Computed values

We ran DFT-HSE06 on Re₃S₂Br₅ (R3, no. 146) and found that its calculated band gap is 2.79 eV.
When LiMnCrF6 (P-31c) is calculated with DFT-r2SCAN, the magnetic moment is 0.22 μB/atom. Measurements on LiMnCrF6 (phase not stated) find a saturation moment per atom of 0.456 μB (4.2 K).
When CsAgNpS₃ (Cmcm, no. 63) is calculated with DFT-r2SCAN, the largest atomic moment is 3.00 μB and the magnetisation is 0.21 T.
When NbS₄ (C2/m, no. 12) is calculated with HSEsol, the calculated least direct gap is 1.52 eV, the density is 2.71 g/cm³ and the energy above competing phases is 29 meV/atom. Experimentally, NbS4 (amorphous) has a density of 3.38 g/cm³ (mechanochemically prepared powder, gas pycnometry).
We ran DFT-r2SCAN on Sr₂CdZrO₅ (Ima2, no. 46) and found that its magnetic moment is 0.00 μB/atom.
When Li₂PdSi (F4̄3m, no. 216) is calculated with DFT-r2SCAN, the shear modulus is 46 GPa and the Young's modulus is 117 GPa.
We ran PBE0 on Rb2SnF6 (Fm-3m) and found that its formation energy is -2.84 eV/atom.
We ran DFT-PBE on AlOF (Pmmn, no. 59) (compare: mixture) and found that its volume in PBE is 11.65 Å³ per atom and its formation energy in PBE is -3.177 eV per atom.
We ran DFT-PBE on CsGaSiS₄ (I222, no. 23) and found that its density is 2.60 g/cm³, its energy above competing phases is -56 meV/atom and its cohesive energy is 3.84 eV/atom.
When TlInS2-II (R-3m) is calculated with r²SCAN+rVV10, the density is 6.69 g/cm³, the energy above competing phases is -41 meV/atom and the cohesive energy is 3.50 eV/atom.
We ran DFT-r2SCAN on V₂Fe₃IrBe₂ (Pn3̄m, no. 224) and found that its magnetic moment is 0.11 μB/atom.
When HfOSe (P4/nmm, no. 129) is calculated with DD-r²SCANH with spin-orbit coupling, the excess of the least direct gap over the band gap by DD-r2SCANH is 0.00 eV.
When Na2BaSe2 (Cmc21) is calculated with r²SCAN+rVV10, the volume is 28.1 Å³/atom.
When AlCrO₃ (R3̄, no. 148) is calculated with DFT-r2SCAN, the bulk modulus is 245 GPa.
We ran G₀W₀@r²SCAN, before the exciton on Cs₂SrMgH₆ (Fm3̄m, no. 225) and found that its calculated band gap by G0W0, before the exciton is 5.39 eV.
We ran DFT-r2SCAN on GdCl₃ (R3̄c, no. 167) and found that its magnetic moment is 0.00 μB/atom. Experimentally, GdCl3 (P63/m) has a saturation moment per atom of 1.75 μB.